{"formula": "low-density a-InGaZnO4 model with ρ = 5.24 g·cm⁻³", "case": "In atom (bonded to 5 O; 3.81 Å from the defect) at an O vacancy holding one H (charge +1; as H on metal; the missing O was bonded to 2 Ga and 1 Zn; nearest metals Ga at 1.7 Å, Zn at 1.8 Å, Ga at 2.8 Å, Zn at 3.4 Å and Ga at 3.7 Å)", "xc": "HSE06 on r2SCAN geometries", "remark": "such values missed their lab check, which had only other elements; a learned potential made the glass; the structure isn't a minimum in HSE06; includes a lasting rearrangement of the glass", "quadrupole coupling constant C_Q of ¹¹⁵In [MHz]": 163}